Within r²SCAN, Zn3PdNi2Zr3 in P-62m is found to have an elastic constant C11 of 215 GPa, an elastic constant C12 of 106 GPa, an elastic constant C13 of 122 GPa, an elastic constant C33 of 163 GPa and an elastic constant C44 of 65.7 GPa.
Ga7In5 in P1 was studied in r²SCAN, where its elastic constant C44 equals 14.3 GPa, its elastic constant C55 equals 17.4 GPa, its elastic constant C66 equals 15.6 GPa, its elastic constant C14 equals 1.9 GPa, its elastic constant C15 equals -1.8 GPa and its elastic constant C16 equals -1.6 GPa.